Computed values

Ti5Si4(100) contact to InN(10-10)
functional: r2SCAN+rVV10 with HSE06 band edges
remark: this method failed a lab check: a barrier's change between two metals on one substrate
n-type Schottky barrier: -0.74 eV
p-type Schottky barrier: 1.42 eV

P-31m Ta2N(10-10) on F-43m BN(110)
functional: r2SCAN+rVV10 with HSE06 band edges
remark: this method failed a lab check: a barrier's change between two metals on one substrate
n-type Schottky barrier: 3.16 eV
p-type Schottky barrier: 2.64 eV

amorphous Nb0.9Zr0.1O2.45–4H-SiC interface
functional: r2SCAN with hybrid band edges
remark: a learned potential made the glass; this method failed a lab check: barrier for electrons
conduction band offset (Nb0.9Zr0.1O2.45 relative to 4H-SiC): -0.155 eV

ScRu on diamond(110)
functional: r2SCAN with HSE06 band edges
remark: this method failed its lab check
n-type Schottky barrier: 4.16 eV
p-type Schottky barrier: 1.13 eV

HfIr3 deposited on 4H-SiC(0001)
functional: r2SCAN with HSE06 band edges
remark: this method failed its lab check
n-type Schottky barrier: 1.28 eV
p-type Schottky barrier: 1.86 eV

Hf(10-10) contact to LuNbO4(010)
functional: r2SCAN+rVV10 with HSE06 band edges
remark: this method failed a lab check: a barrier's change between two metals on one substrate
n-type Schottky barrier: 0.63 eV
p-type Schottky barrier: 4.57 eV

ScGa3 on 4H-SiC(0001)
functional: r2SCAN with HSE06 band edges
remark: this method failed its lab check
n-type Schottky barrier: 1.82 eV
p-type Schottky barrier: 1.32 eV

MnPd(110) contact to ZrS3(001)
functional: r2SCAN+rVV10 with HSE06 band edges
remark: this method failed a lab check: a barrier's change between two metals on one substrate
n-type Schottky barrier: 0.19 eV
p-type Schottky barrier: 1.78 eV

Cmc21 MoP2(111) on R-3m YOF(0001)
functional: r2SCAN+rVV10 with HSE06 band edges
remark: this method failed a lab check: a barrier's change between two metals on one substrate
n-type Schottky barrier: 3.12 eV
p-type Schottky barrier: 3.54 eV

Tb(0001) contact to SnO2(100)
functional: r2SCAN+rVV10 with HSE06 band edges
remark: this method failed a lab check: a barrier's change between two metals on one substrate; 4f levels left out
n-type Schottky barrier: -0.78 eV
p-type Schottky barrier: 3.64 eV

Ti2Cu3 deposited on AlN(10-10)
functional: r2SCAN with HSE06 band edges
remark: this method failed its lab check
n-type Schottky barrier: 1.97 eV
p-type Schottky barrier: 3.64 eV

Ir2Si deposited on AlGaN2(0001)
functional: r2SCAN with HSE06 band edges
remark: this method failed its lab check
n-type Schottky barrier: 2.03 eV
p-type Schottky barrier: 2.15 eV

amorphous Si0.6In0.4O1.8–4H-SiC interface
functional: r2SCAN with hybrid band edges
remark: a learned potential made the glass; this method failed a lab check: barrier for electrons
conduction band offset (Si0.6In0.4O1.8 relative to 4H-SiC): -0.571 eV

amorphous B2Ti2O7 on 4H-SiC
functional: r2SCAN with hybrid band edges
remark: a learned potential made the glass; this method failed a lab check: barrier for electrons
conduction band offset (B2Ti2O7 relative to 4H-SiC): 0.559 eV

monolayer SnSe2 on NiSi2(110)
functional: r2SCAN+rVV10 with HSE06 band edges
remark: this method failed a lab check: a barrier's change between two contacts, against spectra
n-type Schottky barrier: 0.14 eV
p-type Schottky barrier: 1.295 eV

Hf2Si deposited on Si(111), with segregated Te
functional: r2SCAN with HSE06 band edges
remark: this method failed its lab check
n-type Schottky barrier: 0.28 eV
p-type Schottky barrier: 0.84 eV